Calculated properties

Within r2SCAN+D4, Sb3AsTe2 (P-3m1) is found to have an elastic shear modulus of 21 GPa and a Young's modulus of elasticity of 53 GPa. a (102)-oriented Ag4Cd2Al3 surface (Amm2) was studied in DFT-r2SCAN, where its E_surf equals 0.66 J m⁻². LaSc4GeN3 (Cmcm) was studied in DFT-r2SCAN (remark: the magnetic order is undecided), where its total magnetic moment per atom equals 0.14 Bohr magnetons per atom. LiPr2BN2Te2 (C2) was studied in r2SCAN+rVV10 (remark: 4f moments left out; the magnetic order is undecided), where its largest atom-resolved magnetic moment equals 0.10 μB, its magnetisation μ_0M equals 0.02 T and its magnitude of the spin polarisation of the Fermi-level density of states equals 43 %. Within DFT-r2SCAN, a (210)-oriented FeCoSi surface (Pnma) is found to have an E_surf of 1.83 J m⁻². MgSbF5 (P21/c) was studied in DFT-HSE06, where its calculated energy band gap equals 5.60 eV. Sc2CO (R-3m) was studied in DFT-r2SCAN, where its crystallographic density D_x equals 4.09 g cm⁻³, its formation energy with respect to competing phases equals 20 meV atom⁻¹, its cohesive energy of the solid equals 6.75 eV/atom and its DOS(E_F) equals 0.02 per eV per atom. Within DFT-HSE06, MnSc3AlHf2Nb5O24 (P-1) is found to have a calculated energy band gap of 3.37 eV.